Computed values

- tantalum niobium carbide (TaNb3C5) [Cm]: PET-OMat-S (machine-learned potential) formation energy from the elements -0.09 eV/atom
- 6H-BaFeO3 [P6_3/mmc], Cd at the Fe position (site 2 of 2), sublattice concentration 1/6: r2SCAN+rVV10 substitution energy 2.83 eV
- Ge3O8Ti [P2/m], neutral O self-interstitial, 48-atom supercell, referenced to the pure elements: HSE06 (remark: doubtful: it includes the strain energy of another functional's geometry) defect formation enthalpy ΔH_f 3.00 eV
- yttrium platinum copper germanide (Y2Pt4CuGe3) [P-4m2]: r2SCAN+SOC electronic DOS in a window of about ±0.4 eV centered on the Fermi energy 0.504 states/eV per atom